Computed values

According to DFT (r2SCAN), Sr5Zn2Sn5 (C2/m, No. 12) has an imaginary part of the dielectric constant due to interband transitions at 0.5 eV of 33, an imaginary part of the dielectric constant due to interband transitions at 0.75 eV of 23, an imaginary part of the dielectric constant due to interband transitions at 1 eV of 29, an imaginary part of the dielectric constant due to interband transitions at 1.25 eV of 32, an imaginary part of the dielectric constant due to interband transitions at 1.5 eV of 22 and an imaginary part of the dielectric constant due to interband transitions at 2 eV of 15.
At the DFT (r2SCAN) level, Ag4AuIn (Cmmm, No. 65) shows an imaginary part of the dielectric constant due to interband transitions at 3 eV of 4.1 and an imaginary part of the dielectric constant due to interband transitions at 5 eV of 3.5.
According to DFT (r2SCAN), Cu2Ag (I4/mmm, No. 139) has an imaginary part of the dielectric constant due to interband transitions at 0.5 eV of 20, an imaginary part of the dielectric constant due to interband transitions at 0.75 eV of 9.3, an imaginary part of the dielectric constant due to interband transitions at 1 eV of 7.5, an imaginary part of the dielectric constant due to interband transitions at 1.25 eV of 3.5, an imaginary part of the dielectric constant due to interband transitions at 1.5 eV of 2.4 and an imaginary part of the dielectric constant due to interband transitions at 2 eV of 5.4.
At the r²SCAN+rVV10 level, ZrSnSe2 (R-3m, No. 166) shows an imaginary part of the dielectric constant due to interband transitions at 0.5 eV of 14, an imaginary part of the dielectric constant due to interband transitions at 0.75 eV of 17, an imaginary part of the dielectric constant due to interband transitions at 1 eV of 10, an imaginary part of the dielectric constant due to interband transitions at 1.25 eV of 12, an imaginary part of the dielectric constant due to interband transitions at 1.5 eV of 11 and an imaginary part of the dielectric constant due to interband transitions at 2 eV of 13.
At the DFT (r2SCAN) level, Ca3Cu2In3 (C2/m, No. 12) shows an imaginary part of the dielectric constant due to interband transitions at 3 eV of 7.2 and an imaginary part of the dielectric constant due to interband transitions at 5 eV of 4.5.
At the r²SCAN+rVV10 level, Mg2In5Bi4 (P2/m, No. 10) shows an imaginary part of the dielectric constant due to interband transitions at 0.5 eV of 104, an imaginary part of the dielectric constant due to interband transitions at 0.75 eV of 84, an imaginary part of the dielectric constant due to interband transitions at 1 eV of 76, an imaginary part of the dielectric constant due to interband transitions at 1.25 eV of 67, an imaginary part of the dielectric constant due to interband transitions at 1.5 eV of 53 and an imaginary part of the dielectric constant due to interband transitions at 2 eV of 34.
At the DFT (r2SCAN) level, NiPtCuIn (F-43m) shows an imaginary part of the dielectric constant due to interband transitions at 0.5 eV of 30, an imaginary part of the dielectric constant due to interband transitions at 0.75 eV of 15, an imaginary part of the dielectric constant due to interband transitions at 1 eV of 18, an imaginary part of the dielectric constant due to interband transitions at 1.25 eV of 18, an imaginary part of the dielectric constant due to interband transitions at 1.5 eV of 14 and an imaginary part of the dielectric constant due to interband transitions at 2 eV of 17.
At the DFT (r2SCAN) level, Sc5CuGa4 (P4/mmm, No. 123) shows an imaginary part of the dielectric constant due to interband transitions at 0.5 eV of 33, an imaginary part of the dielectric constant due to interband transitions at 0.75 eV of 28, an imaginary part of the dielectric constant due to interband transitions at 1 eV of 32, an imaginary part of the dielectric constant due to interband transitions at 1.25 eV of 32, an imaginary part of the dielectric constant due to interband transitions at 1.5 eV of 27 and an imaginary part of the dielectric constant due to interband transitions at 2 eV of 22.